Calculated properties

Compound; Method; Remark; Result; measured
Al0.1875Ga0.8125N/Al0.8125Ga0.1875N on Al0.1875Ga0.8125N(0001); HSE06+SOC; -; "conduction band step from Al0.1875Ga0.8125N to Al0.8125Ga0.1875N 0.815 eV; computed bandgap of Al0.1875Ga0.8125N 3.60 eV; computed bandgap of Al0.8125Ga0.1875N 4.77 eV"; -
CdTe/InSb heterostructure on InSb(110); HSE06+SOC; this method failed a lab check: barrier for electrons; conduction band step from CdTe to InSb -0.481 eV; -
MgS0.3125Se0.6875/CdS0.6875Te0.3125 on InP(001); HSE06+SOC; -; "conduction band step from MgS0.3125Se0.6875 to CdS0.6875Te0.3125 -1.24 eV; valence band step from CdS0.6875Te0.3125 to MgS0.3125Se0.6875 -1.27 eV; computed bandgap of MgS0.3125Se0.6875 3.65 eV; computed bandgap of CdS0.6875Te0.3125 1.15 eV"; -
InAs1−xPx (x = 0.625)/ZnxCd1−xSe (x = 0.3125) heterostructure on GaSb(110); HSE06+SOC; this method failed a lab check: barrier for electrons; conduction band step from InAs0.375P0.625 to Zn0.3125Cd0.6875Se 0.186 eV; -
AlAs/AlxGa1−xAs (x = 0.6875) heterostructure on AlAs(110); HSE06+SOC; -; "conduction band step from AlAs to Al0.6875Ga0.3125As 0.166 eV; valence band step from Al0.6875Ga0.3125As to AlAs -0.190 eV; computed bandgap of AlAs 1.99 eV; computed bandgap of Al0.6875Ga0.3125As 1.97 eV"; -
In0.375Al0.625As0.8125P0.1875/InxGa1−xP (x = 0.6875) heterostructure on InP(001); HSE06+SOC; -; "conduction band step from In0.375Al0.625As0.8125P0.1875 to In0.6875Ga0.3125P -0.391 eV; valence band step from In0.6875Ga0.3125P to In0.375Al0.625As0.8125P0.1875 -0.00322 eV; computed bandgap of In0.375Al0.625As0.8125P0.1875 1.72 eV; computed bandgap of In0.6875Ga0.3125P 1.33 eV"; -
GaAs1−xSbx (x = 0.875)/Al0.25Ga0.75As0.5Sb0.5 heterostructure on InP(001); HSE06+SOC; -; "conduction band step from GaAs0.125Sb0.875 to Al0.25Ga0.75As0.5Sb0.5 -0.0939 eV; valence band step from Al0.25Ga0.75As0.5Sb0.5 to GaAs0.125Sb0.875 0.495 eV; computed bandgap of GaAs0.125Sb0.875 0.659 eV; computed bandgap of Al0.25Ga0.75As0.5Sb0.5 1.06 eV"; -
KTaO3/YInO3 heterostructure on SrTiO3(001); a dielectric-dependent hybrid+SOC; this method failed a lab check: barrier for electrons; conduction band step from KTaO3 to YInO3 1.41 eV; -
InP/InxGa1−xAs (x = 0.5625) heterostructure on In0.5Al0.5As(110); HSE06+SOC; -; "conduction band step from InP to In0.5625Ga0.4375As -0.318 eV; valence band step from In0.5625Ga0.4375As to InP -0.458 eV; computed bandgap of InP 1.39 eV; computed bandgap of In0.5625Ga0.4375As 0.615 eV"; -
Si0.3125Ge0.6875/Ge on Ge(001); HSE06+SOC; -; "conduction band step from Si0.3125Ge0.6875 to Ge 0.151 eV; valence band step from Ge to Si0.3125Ge0.6875 -0.189 eV; computed bandgap of Si0.3125Ge0.6875 0.753 eV; computed bandgap of Ge 0.716 eV"; -
K0.5Na0.5NbO3/SrSnO3 on SrSnO3(001); a dielectric-dependent hybrid+SOC; this method failed a lab check: barrier for electrons; conduction band step from K0.5Na0.5NbO3 to SrSnO3 0.702 eV; -
AlxGa1−xAs (x = 0.375)/InxGa1−xP (x = 0.4375) heterostructure on GaAs(001); HSE06+SOC; -; "conduction band step from Al0.375Ga0.625As to In0.4375Ga0.5625P -0.114 eV; valence band step from In0.4375Ga0.5625P to Al0.375Ga0.625As 0.257 eV; computed bandgap of Al0.375Ga0.625As 1.81 eV; computed bandgap of In0.4375Ga0.5625P 1.95 eV"; -
PbSnO3/SrSnO3 heterostructure on SrSnO3(001); a dielectric-dependent hybrid+SOC; this method failed a lab check: barrier for electrons; conduction band step from PbSnO3 to SrSnO3 0.0396 eV; -
AlxGa1−xAs (x = 0.5625)/Al0.75Ga0.25P0.625Sb0.375 heterostructure on Al0.5625Ga0.4375As(001); HSE06+SOC; -; "conduction band step from Al0.5625Ga0.4375As to Al0.75Ga0.25P0.625Sb0.375 -0.224 eV; valence band step from Al0.75Ga0.25P0.625Sb0.375 to Al0.5625Ga0.4375As -0.339 eV; computed bandgap of Al0.5625Ga0.4375As 1.96 eV; computed bandgap of Al0.75Ga0.25P0.625Sb0.375 1.39 eV"; -
BiGaO3/KTaO3 heterostructure on SrTiO3(001); a dielectric-dependent hybrid+SOC; this method failed a lab check: barrier for electrons; conduction band step from BiGaO3 to KTaO3 -0.277 eV; -
GaAs/InxAl1−xP (x = 0.5) heterostructure on AlAs(001); HSE06+SOC; -; "conduction band step from GaAs to In0.5Al0.5P 0.147 eV; valence band step from In0.5Al0.5P to GaAs 0.776 eV; computed bandgap of GaAs 1.27 eV; computed bandgap of In0.5Al0.5P 2.19 eV"; the interface of GaAs with In0.5Al0.5P: conduction band offset 0.31 eV (In0.5Al0.5P's edge is the higher), valence band offset 0.62 eV (GaAs's edge is the higher)